We ran r²SCAN, from the optical spectrum on triclinic Mo$_8$NO$_{15}$ in P1, #1 (wavelength: 555, thickness: 200) and found that its plasma frequency of the Drude term is 1.99 eV.
We ran DFT (r2SCAN) on tetragonal perovskite O$_3$SnTi in P4mm, #99 and found that its static relative permittivity is 58.
We ran DFT (r2SCAN) on the (0 1 1) face of triclinic Cs$_2$GaLuO$_4$ in P1, #1 and found that its surface energy is 0.7 J/m^2.
We ran r²SCAN+rVV10 on LiBaN in P42/mmc and found that its density is 4.31 g/cm³, its energy relative to the most stable decomposition products is 54 meV atom⁻¹, its cohesion energy is 3.41 eV per atom and its density of states at the Fermi level is 0.05 per eV per atom.
We ran DFT (r2SCAN) on monoclinic MgNa$_4$O$_6$W in C2, #5 and found that its V/N is 11 Å³/atom.
When the (110) surface of K2BiNbO6 in Fm-3m is calculated with DFT (r2SCAN), the surface energy is 1.0 J/m^2.
We ran DFT (r2SCAN) on Ti6OsSi in Pm-3 and found that its V/N is 16 Å³/atom.
We ran derived from AMSET without the carriers' screening of phonons (r²SCAN's bands fitted to HSE06's, with spin-orbit coupling), and from the phonons' Boltzmann equation (r²SCAN+rVV10) on Li5SrMgBi2Sb in R3m (temperature: 300) and found that its ZT_max (n-type, T = 600 K, κ$_{ph}$ scaled from 300 K) is 1.15.
We ran DFT (PBEsol) on the (1 0 4) face of tetragonal Ni$_2$Si$_2$Sm in I4/mmm, #139 (non-spin-polarized) and found that its surface energy is 1.8 J/m^2.
We ran DFT (r2SCAN) on triclinic B$_2$H$_3$NO$_3$ in P1, #1 and found that its bulk elastic modulus is 59 GPa.
When triclinic O$_{10}$Sn$_3$Zn$_4$ in P$\bar{1}$, #2 is calculated with DFT (r2SCAN), the density is 6.66 g/cm³, the energy relative to the most stable decomposition products is 81 meV atom⁻¹ and the cohesion energy is 4.27 eV per atom.
When triclinic BiNa$_2$S$_4$Sb in P$\bar{1}$, #2 is calculated with DFT (r2SCAN), the calculated E$_g$ (direct) is 1.64 eV.
We ran DFT (r2SCAN) on tetragonal PS$_2$Sc$_4$Si in I4/mmm, #139 and found that its r2SCAN resistivity of a square wire of width 8 nm at 300 K is 33.9 μΩ·cm.
We ran an optimally tuned hybrid with spin-orbit coupling on tetragonal GeS$_4$Zn$_2$ in I$\bar{4}$2m, #121 and found that its calculated band-gap energy is 4.2 eV.
We ran DFT (r2SCAN) on Al2Si7As2 in R3m and found that its density is 2.86 g/cm³, its energy relative to the most stable decomposition products is 37 meV atom⁻¹ and its density of states at the Fermi level is 0.06 per eV per atom.
We ran isotropic Eliashberg theory in r²SCAN on CaNiCuP2 in I-4m2 and found that its isotropic Eliashberg T$_c$ (r2SCAN) is 0.0 K.
We ran DFT (r2SCAN) on orthorhombic BiMnO$_5$Pt in Pbam, #55 and found that its heat of formation is -1.3 eV per atom.
We ran AMSET without the carriers' screening of phonons (r²SCAN's bands fitted to HSE06's, with spin-orbit coupling) on rhombohedral BiTe$_2$Tl in R3m, #160 (temperature: 300, bands: hse06, carriers: electrons, doping: 19) and found that its n-type Seebeck coefficient S (10¹⁹ cm⁻³, 300 K, AMSET) is -224 μV K⁻¹, its maximum n-type power factor at 300 K (AMSET) is 21.9 μW/(cm K²), its (S²σ)_max along the best-performing axis (n-type, T = 300 K, AMSET) is 28.7 μW/(cm K²), its AMSET n-type PF_best/PF_worst at 300 K and the optimal doping for the best axis is 1.5 and its ZT at optimal n-type doping (T = 300 K, assumed κ$_L$) is 0.37.
When orthorhombic IrOs$_2$Te$_6$ in Pnma, #62 is calculated with DFT (r2SCAN), the shear modulus μ is 71 GPa and the elastic modulus is 177 GPa.
We ran DFT (r2SCAN) on hexagonal F$_9$Ga$_3$H$_4$N in P6$_3$mc, #186 and found that its frequency of the lowest Γ-point optical mode is -127 cm^-1 and its highest zone-centre vibrational wavenumber excluding the longitudinal-optical (LO) shift is 3533 cm^-1.
We ran DFT (r2SCAN) on kagome Fe$_3$Sn$_2$ in R$\bar{3}$m, #166 and found that its bulk elastic modulus is 81 GPa.
When tetragonal FePt$_2$Sc in P4/mmm, #123 is calculated with DFT (r2SCAN), the heat of formation is -0.8 eV per atom.
We ran DFT (r2SCAN) on rhombohedral ClNa$_4$ in R$\bar{3}$m, #166 (spin-orbit: if heavy) and found that its phonon-limited resistivity along the most conductive direction at 300 K is 7.35 μΩ·cm, its electrical resistivity anisotropy ratio (max/min) is 35.96, its ρ$_{ph}$(77 K) from Ziman's formula (r2SCAN, with any SOC correction) is 2.25 μΩ·cm, its temperature coefficient of the phonon-limited resistivity at 300 K (r2SCAN, with any spin-orbit correction) is 0.345 % per K, its Drude momentum relaxation time of electrons at 300 K in r2SCAN, with any spin-orbit coupling correction included is 26.1 fs and its r²SCAN intraband plasma frequency with spin-orbit coupling correction, if any is 4.16 eV.
We ran DFT (r2SCAN) on tetragonal Fe$_2$KP$_2$ in I4/mmm, #139 and found that its density is 3.61 g/cm³, its energy relative to the most stable decomposition products is -53 meV atom⁻¹ and its cohesion energy is 3.89 eV per atom.